compound; symmetry; case; functional; remark; theoretical band gap [eV]; experiment
MgCd₃STe₃; P3m1, No. 156; (112̄0) surface, 8.9 Å thick; N12-SX; -; 2.6; -
Ti₅O₂; -; (001)-oriented slab, approximately 8 Å thick, with Hf on the outermost Ti sites; GGA-PBEsol; -; 0.0; -
Cd3Hg2Se5; R3m; (11-20) surface, 6.5 Å film; HSE; -; 1.9; -
RbAgO₂; Cmcm, No. 63; -; HSE; -; 2.7; -
3R-CuAlO₂; -; -; HSE; -; 3.5; -
TaIrSi; Pnma, No. 62; (001) surface, 14.5 Å thick; HSE; -; 0.0; -
Cs₂BaSn₂S₄; C2/m, No. 12; (010) surface, 6.2 Å thick; HSE; -; 2.4; -
Au3Al2; Pnma; -; GGA-PBEsol; -; 0.0; -
Mo₄WAl; C2/m, No. 12; -; LDA; -; 0.0; -
Zr₃AlN; Cmcm, No. 63; -; r2SCAN-L; -; 0.0; -
rock-salt ThN; Fm3̄m, No. 225; (001) surface, 10.2 Å thick; r²SCAN; -; 0.0; -
CaMgY₂; P4/mmm, No. 123; -; HSE12s; -; 0.0; -
WRu3; I4/mmm; (100) surface, 3.8 Å film; HSE12; -; 0.0; -
WMnNi2; I4/mmm; (100) surface, 7.1 Å film; GGA-PBEsol; -; 0.0; -
WAlO₄; Cmmm, No. 65; (100) surface, 6.3 Å thick; r2SCAN+SOC; -; 0.0; -
ScInCrF6; C2; (100) surface, 8.7 Å film; PBEsol+DMFT; -; 3.1; -
W₂NiP₃; C2/m, No. 12; (100) surface, 12.1 Å thick; HSE; -; 0.0; -
ScPtGe; Pnma, No. 62; (001) surface, 11.1 Å thick; r2SCAN+SOC; -; 0.0; -
Zr₂Sn₂FeCo; P42₁2, No. 90; -; PBEsol+DMFT; -; 0.0; -
AuBS₂; P2₁, No. 4; -; HSE; -; 1.6; -
Sb2S2Te; R3m; -; r2SCAN+D3(BJ); -; 0.8; -
Li₄BaSb₂; C2/m, No. 12; -; r²SCAN; -; 0.9; -
Nb₂Sn; I4/mmm, No. 139; (001) surface, 13.6 Å thick; HSE; -; 0.0; -
Tl₁₆AlGa; C2/m, No. 12; -; LDA; -; 0.0; -
Cd₂HgSe₂Te; Cm, No. 8; (010) surface, 8.8 Å thick; HSE; -; 1.8; -
Rb₂TiCl₄Br₂; I4/mmm, No. 139; (100) surface, 14.3 Å thick; MS-PBEl; -; 2.3; -
Cs₂InCrI₆; Fm3̄m, No. 225; -; HISS; not the ground state; 1.2; -
CsAgSnCl₆; P312, No. 149; (112̄0) surface, 6.8 Å thick; HSEsol; -; 2.8; -
BaGeAs; -; (112̄0)-oriented slab, approximately 9 Å thick, with P on the outermost As sites; HSE; -; 0.0; -
BiGaO₃; R3̄, No. 148; -; HISS; -; 4.8; -
SiGe; Pnnm, No. 58; (100) surface, H-terminated 11.1 Å slab; HSEsol; -; 1.8; Si0.5Ge0.5 (alloy, amorphous): optical gap 1.43 eV (film, hydrogenated a-Si,Ge:H, about 50 at.% Ge, magnetron sputtered, Tauc plot)
Mg₄Sc₃TiRh₄Pt₄; P4̄2m, No. 111; -; HSE; -; 0.0; -